DFT results

Formula, Space group, Theory, Mean atomic volume [Å³ per atom]
Ga4 Pt4 Si3 Zn1, #160, r²SCAN, 16.7